When ZrW2(111) covered by NbSe2(0001) is calculated with r²SCAN+rVV10, the work per unit area to separate the interface into two free surfaces is 2.64 J/m², the minimum interfacial distance is 2.50 Å and the Φ(NbSe2) − Φ(ZrW2) is 2.29 eV. We ran r²SCAN+rVV10 on NdSb(100) covered by HoTe(100) and found that its work per unit area to separate the interface into two free surfaces is 0.517 J/m², its minimum interfacial distance is 3.40 Å and its Φ(HoTe) − Φ(NdSb) is -0.601 eV. When the NbPd3(001)/SrS2(001) interface is calculated with r²SCAN+rVV10 with HSE06 band edges (remark: this method failed a lab check: a barrier's change between two metals on one substrate), the n-type barrier height is 1.03 eV and the p-type barrier height is 1.35 eV. When Bi(0001) covered by TiGe2(010) is calculated with r²SCAN+rVV10, the work per unit area to separate the interface into two free surfaces is 0.870 J/m², the minimum interfacial distance is 2.88 Å and the Φ(TiGe2) − Φ(Bi) is 0.488 eV. When the InP/GaAs heterojunction on a (001) In0.125Ga0.875As substrate is calculated with HSE06+SOC, the conduction band offset (GaAs relative to InP) is 0.0951 eV, the valence band offset (InP relative to GaAs) is -0.341 eV, the computed Eg(InP) is 1.42 eV and the computed Eg(GaAs) is 1.17 eV. Measurements on the interface of InP with GaAs find a conduction band offset of 0.43 eV (in size). We ran r²SCAN+rVV10 on CaF2(110) covered by GeSe(001), lattice match 2 and found that its work per unit area to separate the interface into two free surfaces is 0.297 J/m², its minimum interfacial distance is 2.98 Å and its interface dipole (ID) is 0.682 eV. We ran r²SCAN+rVV10 on P-62m Pd2Ge(10-11) on Pnnm PtGe2(010) and found that its work per unit area to separate the interface into two free surfaces is 2.30 J/m², its minimum interfacial distance is 2.49 Å and its Φ(Pd2Ge) − Φ(PtGe2) is -0.102 eV. We ran r²SCAN+rVV10 with HSE06 band edges on a bilayer with CaFI on top of WSTe (remark: this method failed a lab check: barrier for holes) and found that its valence band offset (WSTe relative to CaFI) is 2.44 eV. When YSi(001) covered by cubic TaN(100) is calculated with r²SCAN+rVV10, the work per unit area to separate the interface into two free surfaces is 1.77 J/m², the minimum interfacial distance is 2.45 Å and the Φ(TaN) − Φ(YSi) is -0.158 eV. We ran r²SCAN+rVV10 on Cu2SiSe3(010) covered by CoPt(100) (remark: this method failed a lab check: work of separation) and found that its work per unit area to separate the interface into two free surfaces is 2.36 J/m². We ran r²SCAN+rVV10 with HSE06 band edges on SrBiO3(010)/InP(110) and found that its valence band offset (SrBiO3 relative to InP) is -0.336 eV and its conduction band offset (SrBiO3 relative to InP) is -0.628 eV. When In4Se3(010) covered by cubic GeTe(100) is calculated with r²SCAN+rVV10, the work per unit area to separate the interface into two free surfaces is 0.344 J/m², the minimum interfacial distance is 2.86 Å and the interface dipole (ID) is -0.0530 eV.